First-principles data

With PBEsol on HSE06 geometries, we obtain for interstitial H (charge -1; 4.5 Å into the amorphous SiO2 from the interface; nearest its centre are H at 0.0 Å, Si at 1.5 Å and O at 2.3 Å) in a stack of SiO2 on Si(001) (model 3) (remark: atoms' shifts narrowly missed their lab check; one small model of the interface) an initial-state Si 2p binding-energy shift caused by the defect (one atom 1.5 Å from the defect's centre) of -1.77 eV, an initial-state O 1s binding-energy shift caused by the defect (mean over 2 atoms 2.3 Å from the defect's centre) of -2.22 eV, an initial-state O 1s binding-energy shift caused by the defect (one atom 2.8 Å from the defect's centre, the lower in value of 2 sorts there) of -1.57 eV, an initial-state O 1s binding-energy shift caused by the defect (one atom 2.8 Å from the defect's centre, the higher in value of 2 sorts there) of -1.40 eV, an initial-state Si 2p binding-energy shift caused by the defect (one atom 2.9 Å from the defect's centre) of -1.23 eV and an initial-state O 1s binding-energy shift caused by the defect (one atom 3.0 Å from the defect's centre) of -0.73 eV. Calculations on a Si dangling bond (backed by three C) (charge +1; 1.1 Å into the 4H-SiC from the interface at the Si face (0001) of 4H-SiC; nearest its centre are Si at 0.0 Å, C at 1.8 Å and C at 1.8 Å) in a stack of nitrided SiO2 on the polar faces of 4H-SiC with PBEsol on HSE06 geometries (remark: atoms' shifts narrowly missed their lab check; one small model of the interface) yield an initial-state Si 2p binding-energy shift caused by the defect (one atom 0.0 Å from the defect's centre) of 1.71 eV, an initial-state C 1s binding-energy shift caused by the defect (mean over 2 atoms 1.8 Å from the defect's centre, the lower in value of 2 sorts there) of 0.96 eV, an initial-state C 1s binding-energy shift caused by the defect (one atom 1.8 Å from the defect's centre, the higher in value of 2 sorts there) of 1.05 eV, an initial-state Si 2p binding-energy shift caused by the defect (one atom 2.8 Å from the defect's centre) of 0.73 eV, an initial-state Si 2p binding-energy shift caused by the defect (mean over 2 atoms 2.9 Å from the defect's centre) of 0.68 eV and an initial-state Si 2p binding-energy shift caused by the defect (mean over 5 atoms 3.1 Å from the defect's centre) of 0.52 eV. With PBEsol on HSE06 geometries, we obtain for a Si dangling bond (backed by two Si and one O) with added Br (charge 0; 0.2 Å into the Si from the Si/SiO2 interface at the channel's upper face; nearest its centre are Br at 1.1 Å, Si at 1.1 Å and O at 2.4 Å) in a stack of HfO2/SiO2 gate stack on Si(001) (remark: atoms' shifts narrowly missed their lab check; one small model of the interface) an initial-state Si 2p binding-energy shift caused by the defect (one atom 4.0 Å from the defect's centre, the higher in value of 2 sorts there) of 0.13 eV, an initial-state Si 2p binding-energy shift caused by the defect (one atom 4.1 Å from the defect's centre) of 0.01 eV, an initial-state Si 2p binding-energy shift caused by the defect (one atom 4.3 Å from the defect's centre) of -0.01 eV, an initial-state Si 2p binding-energy shift caused by the defect (one atom 4.4 Å from the defect's centre) of -0.02 eV and an initial-state Si 2p binding-energy shift caused by the defect (one atom 4.5 Å from the defect's centre) of 0.01 eV.